Simulation summary

## Sc2InS4 [Fd-3m]
r²SCAN results
shear modulus of elasticity: 21 GPa
modulus of elasticity: 55 GPa

## SrAu2GeS4 [I222]
r2SCAN+rVV10 results
calculated density: 6.00 g cm⁻³
energy relative to competing phases: 25 meV atom⁻¹
cohesive energy (E_coh): 4.04 eV per atom

## monoclinic MgBi4O9 [P2/c, no. 13]
Boltzmann equation in the hybrid HSE06 results
fractional contribution of the wave-like channel to κph at room temperature (BTE, HSE06 force constants): 40.54 %
κL,max/κL,min (HSE06, 300 K): 1.35
phonon thermal conductivity κph at room temperature in the direction of poorest heat conduction, calculated with HSE06: 1.05 W/m·K
average frequency-normalised phonon broadening at room temperature at the HSE06 level: 4.9 %
average lattice thermal conductivity at room temperature from the Boltzmann transport equation (HSE06): 1.23 W/m·K

## tetragonal Zn4Pt2Y(310) surface [P4_2/mnm, no. 136]
r²SCAN results
E_surf: 1.3 J m-2

## Ag2Al2Te3S [C2]
HSE06 results
highest zone-centre vibrational wavenumber from HSE06, excluding the LO shift: 400 cm^-1
integrated molar absorption coefficient of the strongest IR line at the HSE06 level: 709 km/mol per formula unit
volume-normalized sum of all IR mode intensities calculated with HSE06: 9.97 km/mol per Å³
fraction of the total IR intensity in the strongest line (HSE06): 32 %
position of the strongest IR peak (HSE06): 400 cm^-1

## tetragonal Ga5CoNd [P4/mmm, no. 123]
r²SCAN results
volume per atom: 18 Å3/atom

## tetragonal Pt3Si2 [I4/mmm, no. 139]
r²SCAN results
formation energy: -0.4 eV per atom

## SrNiSn2 [Cmcm], (001) surface, no spin
r2SCAN+rVV10 results
E_surf: 1.0 J m-2

## tetragonal Ag5Sc4La [P4/mmm, no. 123]
r²SCAN results
volume per atom: 21 Å3/atom

## triclinic TaTiSbO6 [P-1, no. 2]
r2SCANh results
volume per atom: 12 Å3/atom

## ScMoGe [Pnma]
r2SCAN, with independent particles results
film extinction coefficient at 365 nm: 2.73
n (film, λ = 365 nm): 2.69

## Ga2TeS2 [Cc], (010) surface
r2SCAN+rVV10 results
IP: 5.0 eV

## orthorhombic ZnGeAsP [I2_12_12_1, no. 24]
ensemble Monte Carlo (on r2SCAN's valleys corrected by HSE06) results
electron drift velocity reduction from E_peak to 2E_peak: 4 %
maximum electron drift velocity: 0.784 10⁷ cm/s
electric field to reach 90% of the maximum electron drift velocity: 14 kV/cm
Monte Carlo electron mobility along the field: 1300 cm² V⁻¹ s⁻¹
electron ⟨E⟩ at 100 kV/cm: 0.232 eV
average electron velocity over the first 50 nm at 100 kV/cm: 0.89 10⁷ cm/s

## ScZr2N2 [Immm], (103) surface
r²SCAN results
E_surf: 1.5 J m-2

## GaSiTe [R-3m]
r2SCAN+D4 results
calculated density: 4.67 g cm⁻³
energy relative to competing phases: 26 meV atom⁻¹

## orthorhombic Nb2CaO6 [Pbcn, no. 60], temperature: 300
Boltzmann equation in the hybrid HSE06 results
average lattice thermal conductivity at room temperature from the Boltzmann transport equation (HSE06): 3.79 W/m·K
LTC in the most thermally resistive direction at room temperature from the phonon Boltzmann equation at the HSE06 level: 2.86 W/m·K
ratio of maximum to minimum directional lattice thermal conductivity at room temperature from the Boltzmann transport equation with HSE06: 1.95
phonon ⟨Γ/ω⟩ at room temperature (HSE06, BTE): 2.13 %
fractional contribution of the wave-like channel to κph at room temperature (BTE, HSE06 force constants): 15.31 %